Computed values

formula, case, functional, remark, result
a-Ga-Zn-O (cation ratio Ga:Zn = 1:2), nearest metal to an H on metal at an O vacancy holding one H (charge +1), LAK ΔSCF on r2SCAN geometries, "not checked against measurements; a learned potential made the glass; without the cell's charged background, about 0.2 eV higher per unit of positive charge; some sites include a lasting rearrangement of the glass", "lowest shift in Zn 2p core-electron binding energy (ΔCEBE) among 5 zinc sites, measured from the zinc mean in the defect-free film -0.04 eV; Zn 2p core-level binding energy shift relative to the Zn average in the defect-free film (maximum over 5 sites where the atom is Zn) 0.49 eV"
a-In-Zn-O (cation ratio In:Zn = 1:2), "Zn atom (neighbours O at 1.99, 2.00 and 2.00 Å; H at 1.74 Å; nearest metal Zn at 2.91 Å; 1.74 Å from the defect) at an O vacancy holding one H (charge +1; as H on metal; the missing O was bonded to 2 In and 2 Zn; nearest metals Zn at 1.9 Å, In at 2.1 Å, In at 2.2 Å, Zn at 2.7 Å and Zn at 3.4 Å)", r2SCAN ΔSCF, "not checked against measurements; a learned potential made the glass; includes a lasting rearrangement of the glass; without the cell's charged background, about 0.2 eV higher per unit of positive charge", Zn 2p core-level shift (CLS) from the mean Zn binding energy in the pristine film 0.21 eV
a-In-Zn-O (cation ratio In:Zn = 2:1), metal with a share of the trapped electrons at an O vacancy holding one H (charge -1; with two electrons trapped on metals), r2SCAN ΔSCF, "not checked against measurements; a learned potential made the glass; without the cell's charged background, about 0.2 eV higher per unit of positive charge; most sites may ionize in a larger cell; some sites aren't minima in HSE06; some sites include a lasting rearrangement of the glass; most sites are probably less stable than at charge +1", "site-averaged Zn 2p CLS (5 Zn sites, site BE minus mean Zn BE in the defect-free film) -0.08 eV; lowest shift in Zn 2p core-electron binding energy (ΔCEBE) among 5 zinc sites, measured from the zinc mean in the defect-free film -0.39 eV; Zn 2p core-level binding energy shift relative to the Zn average in the defect-free film (maximum over 5 sites where the atom is Zn) 0.31 eV"
a-Ga-Zn-O (cation ratio Ga:Zn = 1:5), "Zn atom (neighbours O at 1.93, 1.94 and 1.95 Å; H at 1.68 Å; nearest metal Ga at 2.82 Å; 1.68 Å from the defect) at an O vacancy with one H 2.1 Å away (charge -1; as H on metal; the missing O was bonded to 1 Ga and 2 Zn; the metals nearest to the vacant site are Ga at 1.4 Å, Zn at 1.7 Å, Zn at 1.7 Å, Zn at 2.9 Å and Ga at 3.2 Å)", LAK ΔSCF on r2SCAN geometries, "not checked against measurements; a learned potential made the glass; metals trap two of the electrons, and in HSE06 such forms are almost never as stable as charge +1; without the cell's charged background, about 0.2 eV higher per unit of positive charge", Zn 2p core-level shift (CLS) from the mean Zn binding energy in the pristine film -0.30 eV
"In-Ga-Zn oxide (amorphous, 3:1:1 metal atomic ratio)", "Zn atom (with a share of the trapped electrons; neighbours O at 1.97, 2.00 and 2.04 Å; nearest metal In at 2.56 Å; 4.96 Å from the defect) at interstitial H (charge -1; as a hydroxyl; nearest metals Zn at 2.6 Å, In at 2.9 Å, In at 2.9 Å, Ga at 3.0 Å and In at 3.1 Å)", HSE06 ΔSCF on r2SCAN geometries, "not checked against measurements; a learned potential made the glass; it may ionize in a larger cell; metals trap two of the electrons, and in HSE06 such forms are almost never as stable as charge +1; without the cell's charged background, about 0.2 eV higher per unit of positive charge", Zn 2p core-level shift (CLS) from the mean Zn binding energy in the pristine film -0.18 eV
a-Al2O3/a-InGaZn4O7 stack, Zn atom (bonded to 4 O at 1.92 to 2.02 Å; 4.3 Å from the defect's centre; 5.1 Å into the amorphous InGaZn4O7 from the interface) at N on O's site with added H (charge +3; spin moment 1 μB; 5.8 Å into the amorphous InGaZn4O7 from the interface) in a stack, r2SCAN ΔSCF on HSE06 geometries, atoms' shifts narrowly missed their lab check; one small model of the interface; the mean of any spin-split line; includes a wider rearrangement of the stack; atoms move off their sites, Zn 2p binding energy shift relative to the average inside the defect-free amorphous InGaZn4O7 0.71 eV
a-In-Zn-O (cation ratio In:Zn = 1:5), "Zn atom (neighbours O at 1.90, 1.92 and 2.12 Å; H at 1.73 Å; nearest metal In at 2.77 Å; 1.73 Å from the defect) at an O vacancy holding one H (charge -1; as H on metal; the missing O was bonded to 1 In and 3 Zn; nearest metals Zn at 1.7 Å, Zn at 1.9 Å, In at 2.1 Å, Zn at 2.6 Å and Zn at 2.9 Å)", LAK ΔSCF on r2SCAN geometries, "not checked against measurements; a learned potential made the glass; it may ionize in a larger cell; metals trap two of the electrons, and in HSE06 such forms are almost never as stable as charge +1; without the cell's charged background, about 0.2 eV higher per unit of positive charge", Zn 2p core-level shift (CLS) from the mean Zn binding energy in the pristine film 0.02 eV
"In-Ga-Zn oxide (amorphous, 4:1:1 metal atomic ratio)", "Zn atom (neighbours O at 1.89, 2.00, 2.02 and 2.06 Å; nearest metal In at 2.98 Å; 3.1 Å from the defect) at an O vacancy (charge +2; the missing O was bonded to 2 In and 1 Ga; nearest metals In at 2.0 Å, Ga at 2.1 Å, In at 2.7 Å, Zn at 3.1 Å and Ga at 3.1 Å)", HSE06 ΔSCF on r2SCAN geometries, "not checked against measurements; a learned potential made the glass; without the cell's charged background, about 0.2 eV higher per unit of positive charge", Zn 2p core-level shift (CLS) from the mean Zn binding energy in the pristine film 0.27 eV
"In-Ga-Zn oxide (amorphous, 1:3:2 metal atomic ratio)", "Zn atom (with a share of the trapped electrons; neighbours O at 1.99, 2.03 and 2.18 Å; nearest metal In at 2.72 Å; 1.41 Å from the defect) at an O vacancy (charge 0; the missing O was bonded to 2 In and 2 Zn; nearest metals Zn at 1.4 Å, In at 1.8 Å, Zn at 2.3 Å, In at 3.1 Å and Zn at 3.2 Å)", LAK ΔSCF on r2SCAN geometries, not checked against measurements; a learned potential made the glass, Zn 2p core-level shift (CLS) from the mean Zn binding energy in the pristine film 0.22 eV
a-Ga-Zn-O (cation ratio Ga:Zn = 2:1), "Zn atom (with a share of the trapped electrons; neighbours O at 1.99, 2.00 and 2.06 Å; nearest metal Ga at 2.56 Å; 4.32 Å from the defect) at interstitial H (charge -1; as a hydroxyl; nearest metals Ga at 2.4 Å, Ga at 2.4 Å, Ga at 2.7 Å, Zn at 2.8 Å and Ga at 3.1 Å)", LAK ΔSCF on r2SCAN geometries, "not checked against measurements; a learned potential made the glass; metals trap two of the electrons; includes a lasting rearrangement of the glass; without the cell's charged background, about 0.2 eV higher per unit of positive charge", Zn 2p core-level shift (CLS) from the mean Zn binding energy in the pristine film -0.38 eV
"In-Ga-Zn oxide (amorphous, 3:1:2 metal atomic ratio)", "Zn atom (neighbours O at 1.91, 1.98 and 2.00 Å; H at 1.67 Å; nearest metal Zn at 2.86 Å; 1.67 Å from the defect) at an O vacancy holding one H (charge -1; as H on metal; the missing O was bonded to 1 In and 2 Zn; nearest metals Zn at 1.8 Å, In at 1.9 Å, Zn at 1.9 Å, In at 3.1 Å and Ga at 3.5 Å)", HSE06 ΔSCF on r2SCAN geometries, "not checked against measurements; a learned potential made the glass; it may ionize in a larger cell; metals trap two of the electrons, and in HSE06 such forms are almost never as stable as charge +1; without the cell's charged background, about 0.2 eV higher per unit of positive charge", Zn 2p core-level shift (CLS) from the mean Zn binding energy in the pristine film -0.05 eV
amorphous In-Zn oxide (In:Zn = 1:1), "Zn atom (neighbours O at 2.01, 2.01 and 2.04 Å; H at 1.68 Å; nearest metal Zn at 2.79 Å; 1.68 Å from the defect) at an O vacancy holding one H (charge +1; as H on metal; the missing O was bonded to 2 In and 2 Zn; nearest metals Zn at 1.9 Å, In at 2.1 Å, Zn at 2.6 Å, In at 3.0 Å and In at 3.6 Å)", r2SCAN ΔSCF, "not checked against measurements; a learned potential made the glass; without the cell's charged background, about 0.2 eV higher per unit of positive charge", Zn 2p core-level shift (CLS) from the mean Zn binding energy in the pristine film 0.16 eV
amorphous Ga-Zn oxide (Ga:Zn = 1:1), "Zn atom (with a share of the trapped electrons; neighbours O at 2.03, 2.08 and 2.09 Å; nearest metal Ga at 2.50 Å; 1.66 Å from the defect) at an O vacancy holding one H (charge -1; as H on metal; the missing O was bonded to 2 Ga and 1 Zn; nearest metals Zn at 1.7 Å, Ga at 1.7 Å, Ga at 2.1 Å, Zn at 3.4 Å and Ga at 3.5 Å)", HSE06 ΔSCF on r2SCAN geometries, "not checked against measurements; a learned potential made the glass; metals trap two of the electrons; without the cell's charged background, about 0.2 eV higher per unit of positive charge", Zn 2p core-level shift (CLS) from the mean Zn binding energy in the pristine film 0.03 eV
"In-Ga-Zn oxide (amorphous, 1:1:4 metal atomic ratio)", "Zn atom (with a share of the trapped electrons; neighbours O at 1.94 and 2.06 Å; nearest metal Zn at 2.50 Å; 1.07 Å from the defect) at an O vacancy with one H 2.9 Å away (charge -1; as H on metal; the missing O was bonded to 4 Zn; the metals nearest to the vacant site are Zn at 1.1 Å, Zn at 1.6 Å, Zn at 2.2 Å, Zn at 3.2 Å and Zn at 3.3 Å)", HSE06 ΔSCF on r2SCAN geometries, "not checked against measurements; a learned potential made the glass; metals trap two of the electrons, and in HSE06 such forms are almost never as stable as charge +1; includes a lasting rearrangement of the glass; without the cell's charged background, about 0.2 eV higher per unit of positive charge", Zn 2p core-level shift (CLS) from the mean Zn binding energy in the pristine film 0.33 eV
amorphous In-Zn oxide (In:Zn = 5:1), "Zn atom (neighbours O at 1.96, 2.03, 2.12 and 2.34 Å; H at 1.72 Å; nearest metal Zn at 2.85 Å; 1.72 Å from the defect) at an O vacancy holding two H (charge 0; as two H on metals; the missing O was bonded to 2 In and 1 Zn; nearest metals Zn at 1.9 Å, In at 2.2 Å, In at 2.4 Å, Zn at 3.2 Å and In at 3.4 Å)", r2SCAN ΔSCF, not checked against measurements; a learned potential made the glass; the structure isn't a minimum in HSE06, Zn 2p core-level shift (CLS) from the mean Zn binding energy in the pristine film 0.53 eV
"In-Ga-Zn oxide (amorphous, 1:3:6 metal atomic ratio)", "Zn atom (neighbours O at 1.97, 2.02 and 2.10 Å; H at 1.68 Å; nearest metal Ga at 3.01 Å; 1.68 Å from the defect) at interstitial H (charge -1; as H on metal; nearest metals Zn at 1.7 Å, Ga at 1.9 Å, Ga at 2.8 Å, In at 2.8 Å and Zn at 2.9 Å)", r2SCAN ΔSCF, "not checked against measurements; a learned potential made the glass; usually not the lowest form at this charge; without the cell's charged background, about 0.2 eV higher per unit of positive charge", Zn 2p core-level shift (CLS) from the mean Zn binding energy in the pristine film 0.10 eV